First-principles data

[PBEsol+DMFT] Co8TaTiW2 in P3m1: max. long-lived d moment (PM state) = 0.281 μ_B, largest instantaneous d-shell magnetic moment = 1.614 μ_B, mass enhancement m*/m = 1.355
[PBEsol+DMFT] CuRh8 in I4/mmm: max. long-lived d moment (PM state) = 0.211 μ_B, largest instantaneous d-shell magnetic moment = 1.324 μ_B, mass enhancement m*/m = 1.269
[PBEsol+DMFT] Ba2CuO3 in Immm, +2.4% biaxial strain in the (001) plane: max. long-lived d moment (PM state) = 0.045 μ_B, largest instantaneous d-shell magnetic moment = 0.670 μ_B, mass enhancement m*/m = 1.150
[PBEsol+DMFT] Co3Fe2Pt4 in C2/m: max. long-lived d moment (PM state) = 2.549 μ_B, largest instantaneous d-shell magnetic moment = 2.795 μ_B
[PBEsol+DMFT] AgCu4Pd in F-43m: max. long-lived d moment (PM state) = 0.012 μ_B, largest instantaneous d-shell magnetic moment = 0.581 μ_B, mass enhancement m*/m = 1.005
[PBEsol+DMFT] Cd4MnRh2 in P4/mmm: max. long-lived d moment (PM state) = 3.664 μ_B, largest instantaneous d-shell magnetic moment = 3.755 μ_B
[PBEsol+DMFT] Mg2NiO4 in Imma: max. long-lived d moment (PM state) = 0.000 μ_B, largest instantaneous d-shell magnetic moment = 1.178 μ_B
[PBEsol+DMFT] Pd3Ni13 in P-6m2: max. long-lived d moment (PM state) = 0.419 μ_B, largest instantaneous d-shell magnetic moment = 1.046 μ_B, mass enhancement m*/m = 2.499
[PBEsol+DMFT] Ag3Co3Ru2 in Pmm2: max. long-lived d moment (PM state) = 1.077 μ_B, largest instantaneous d-shell magnetic moment = 1.733 μ_B, mass enhancement m*/m = 2.308
[PBEsol+DMFT] CrPd2 in P21/m, -1.2% biaxial strain in the (001) plane: max. long-lived d moment (PM state) = 4.022 μ_B, largest instantaneous d-shell magnetic moment = 4.162 μ_B
[PBEsol+DMFT] CdCu4O6Pb in Pmm2: max. long-lived d moment (PM state) = 0.816 μ_B, largest instantaneous d-shell magnetic moment = 0.933 μ_B
[PBEsol+DMFT] MnAl in Pm-3m: max. long-lived d moment (PM state) = 2.447 μ_B, largest instantaneous d-shell magnetic moment = 2.891 μ_B
[PBEsol+DMFT] BaRh3Sn2 in P6/mmm, -1% biaxial strain in the (11-20) plane: max. long-lived d moment (PM state) = 0.044 μ_B, largest instantaneous d-shell magnetic moment = 1.093 μ_B, mass enhancement m*/m = 1.093
[PBEsol+DMFT] Co3As in Pm-3n: max. long-lived d moment (PM state) = 0.744 μ_B, largest instantaneous d-shell magnetic moment = 1.550 μ_B, mass enhancement m*/m = 2.249
[PBEsol+DMFT] thortveitite-type manganese pyrovanadate, -2.4% biaxial strain in the (001) plane: max. long-lived d moment (PM state) = 4.802 μ_B, largest instantaneous d-shell magnetic moment = 4.823 μ_B
[PBEsol+DMFT] Ni3S in C2/m, +5.4% shear strain between [010] and [100]: max. long-lived d moment (PM state) = 0.184 μ_B, largest instantaneous d-shell magnetic moment = 1.023 μ_B, mass enhancement m*/m = 1.708
[PBEsol+DMFT] Co2Fe5Ni in Cmm2, +1% uniaxial strain along [100]: max. long-lived d moment (PM state) = 1.903 μ_B, largest instantaneous d-shell magnetic moment = 2.401 μ_B
[PBEsol+DMFT] Mn3Ni5 in I4/mmm: max. long-lived d moment (PM state) = 3.565 μ_B, largest instantaneous d-shell magnetic moment = 3.712 μ_B
[PBEsol+DMFT] Ba2PtPdSn4 in Amm2: max. long-lived d moment (PM state) = 0.014 μ_B, largest instantaneous d-shell magnetic moment = 0.657 μ_B, mass enhancement m*/m = 1.002
[PBEsol+DMFT] CdMnO5Sr2 in Immm (remark: not the ground state): max. long-lived d moment (PM state) = 2.936 μ_B, largest instantaneous d-shell magnetic moment = 3.141 μ_B
[PBEsol+DMFT] MgMn3Ni3Sc5 in Imm2: max. long-lived d moment (PM state) = 2.727 μ_B, largest instantaneous d-shell magnetic moment = 3.021 μ_B
[PBEsol+DMFT] Mn3P in I-4, +1.6% uniaxial strain along [001], other dimensions held: max. long-lived d moment (PM state) = 0.783 μ_B, largest instantaneous d-shell magnetic moment = 2.192 μ_B, mass enhancement m*/m = 1.836
[PBEsol+DMFT] Fe3PdNi12 in P4/mmm, +4.5% shear strain between [001] and [110]: max. long-lived d moment (PM state) = 2.533 μ_B, largest instantaneous d-shell magnetic moment = 2.754 μ_B
[PBEsol+DMFT] Al2Fe9Pt in P-3m1: max. long-lived d moment (PM state) = 1.824 μ_B, largest instantaneous d-shell magnetic moment = 2.382 μ_B, mass enhancement m*/m = 4.651
[PBEsol+DMFT] ZrRh8 in I4/mmm: max. long-lived d moment (PM state) = 0.139 μ_B, largest instantaneous d-shell magnetic moment = 1.300 μ_B, mass enhancement m*/m = 1.223
[PBEsol+DMFT] Fe5Al3 in Im-3m, +2% biaxial strain in the (001) plane: max. long-lived d moment (PM state) = 2.150 μ_B, largest instantaneous d-shell magnetic moment = 2.494 μ_B
[PBEsol+DMFT] CrMoN4Ti2 in R3m, on the lattice of CrTi2ZrN4: max. long-lived d moment (PM state) = 2.116 μ_B, largest instantaneous d-shell magnetic moment = 2.597 μ_B
[PBEsol+DMFT] CrF6V in R-3: max. long-lived d moment (PM state) = 2.942 μ_B, largest instantaneous d-shell magnetic moment = 3.017 μ_B
[PBEsol+DMFT] Nb2Co3Sn2 in R3m: max. long-lived d moment (PM state) = 0.929 μ_B, largest instantaneous d-shell magnetic moment = 1.752 μ_B, mass enhancement m*/m = 2.185
[PBEsol+DMFT] BFe2Pd in Cmcm: max. long-lived d moment (PM state) = 1.404 μ_B, largest instantaneous d-shell magnetic moment = 2.175 μ_B, mass enhancement m*/m = 3.156
[PBEsol+DMFT] Co6FeMn in Pmmm: max. long-lived d moment (PM state) = 1.185 μ_B, largest instantaneous d-shell magnetic moment = 2.381 μ_B, mass enhancement m*/m = 2.037
[PBEsol+DMFT] cubic CaRuO3 in Pm-3m: max. long-lived d moment (PM state) = 1.032 μ_B, largest instantaneous d-shell magnetic moment = 1.763 μ_B, mass enhancement m*/m = 2.213